DFT results

MgO (magnesium oxide), point defect Co_Mg, charge -1, spin 1, about Oh symmetry, nucleus: Mg with 6 O at 2.01 to 2.11 Å, 4.22 Å from the atom with the most spin, mean of 6 alike
functional: HSE06
remark: the isotropic part lacks core polarization
principal ²⁵Mg hyperfine value (smallest in size): -0.89 MHz
principal ²⁵Mg hyperfine value (middle in size): -0.89 MHz
principal ²⁵Mg hyperfine value (largest in size): -1.24 MHz